When the first saddle point on the reaction path for Zr–O bond rupture by H3PO4 in water-solvated ZrF3-OZr(OH)3 (cluster model for ZrO2) (3 further explicit waters, etchant at 1 mol/L, a path on which the metal first binds the new group; at this point: Zr-O forms) is calculated with B3LYP-D4/C-PCM, the Zr(central)–O(leaving) bond length is 1.937 Å, the magnitude of the imaginary vibrational frequency is 94 cm^-1, the Zr-O distance (forming bond) is 3.016 Å and the angle between the forming bond and the leaving-group bond is 77 deg.
We ran ωB97X-D3(BJ) on gaseous Zr(OH) (name: hydroxozirconium) and found that its r(Zr-O) is 1.870 Å.